First-principles data

clean ruthenium (0001) surface, reaction Cu(hfac)2 → C10HCuF12O4* + H* (by C-H scission; Cu(hfac)2 = bis(hexafluoroacetylacetonato)copper), 1.57 nm² supercell by rev-vdW-DF2//r2SCAN+rVV10 (remark: not checked against measurements) -> reaction energy (from the separated reactants to the adsorbed products) -4.54 eV
2×1-reconstructed Si(100) with both atoms of each dimer terminated by one Cl apiece, reaction MoCl5 → MoCl4* + Cl* (opening one of the surface's Si-Si bonds), 1.18 nm² supercell by HSE06-D3(BJ)//r2SCAN+rVV10 (remark: not checked against measurements; the path runs on past a lower product) -> reaction energy (from the separated reactants to the adsorbed products) 0.46 eV
bare TiN(100), reaction C6H18NSi2* → CH3* + C5H15NSi2* at a full inhibitor layer of hexamethyldisilazane (bound by SiMe3(NHSiMe3) → Si2C6H18N* + ½ H2; 1.7 per nm²), 1.78 nm² cell by rev-vdW-DF2//r2SCAN+rVV10 (remark: r2SCAN+rVV10 missed its lab check on layers' densities and losses; the products may lie far above their lowest places) -> reaction energy (to the adsorbed products) 0.90 eV
clean copper (111) surface, reaction Ru(tmm)(CO)3 → Ru(tmm)(CO)2* + CO* (Ru(tmm)(CO)3 = tricarbonyl(trimethylenemethane)ruthenium) at a full inhibitor layer of p-toluidine (bound by toluidine → C7H8N* + ½ H2; 4.0 per nm²), 1.48 nm² supercell by rev-vdW-DF2//r2SCAN+rVV10 (remark: not checked against measurements; a surface atom is drawn up, over an unknown barrier; the inhibitors move aside, over an unknown barrier) -> reaction energy (from the separated reactants to the adsorbed products) 1.32 eV
clean tungsten (110) surface, reaction [C6H6N]* + HfI4 → I* + [C6H6N]HfI3* at a full inhibitor layer of aniline (bound by aniline → C6H6N* + ½ H2; 2.7 per nm²), 1.48 nm² supercell by r2SCAN+rVV10 (remark: not checked against measurements) -> reaction energy (from the separated reactants to the adsorbed products) -1.71 eV
amorphous MoO3 slab with a surface OH density of 4.1 per nm², modeling the native oxide on molybdenum, reaction [C4H9O3P]H* + Hf(NMe2)4 → [C4H9O3P]Hf(NMe2)3* + HNMe2 (Hf(NMe2)4 = tetrakis(dimethylamido)hafnium) at a full inhibitor layer of butylphosphonic acid (bound by BuPO3H2 + OH* → PC4H10O3* + H2O; 3.4 per nm²), 1.46 nm² supercell by rev-vdW-DF2//r2SCAN+rVV10 (remark: not checked against measurements; a chelated product may be lower; its electronic state is in doubt; may be too low, as electrons probably enter the slab's coarsely sampled conduction band; one patch of a glass that a learned potential made) -> reaction energy (from the separated reactants to the separated products) -1.79 eV
non-crystalline SiO2 with 4.1 surface OH groups per square nanometer, reaction O-H* + Mo(MeCp)(CO)2(NO) → O-Mo(CO)2(NO)* + MeCpH (Mo(MeCp)(CO)2(NO) = dicarbonyl(methylcyclopentadienyl)(nitrosyl)molybdenum) at a full inhibitor layer of (dimethylamino)trimethylsilane (bound by SiMe3(NMe2) + H* → SiC3H9* + C2H7N; 2.8 per nm²), less one molecule per cell,, 1.45 nm² supercell by rev-vdW-DF2//r2SCAN+rVV10 (remark: not checked against measurements; one patch of a glass that a learned potential made; the slab has a lower form) -> reaction energy (from the separated reactants to the separated products) 1.00 eV
non-crystalline HfO2 with 6.7 surface OH groups per square nanometer, reaction [C4H9S]* + Y(MeCp)3 → MeCp* + [C4H9S]Y(MeCp)2 (Y(MeCp)3 = tris(methylcyclopentadienyl)yttrium) at a full inhibitor layer of butanethiol (bound by BuSH + OH* → C4H9S* + H2O; 3.3 per nm²), 1.19 nm² supercell by HSE06-D3(BJ)//r2SCAN+rVV10 (remark: not checked against measurements; one patch of a glass that a learned potential made) -> reaction energy (from the separated reactants to the separated products) 1.11 eV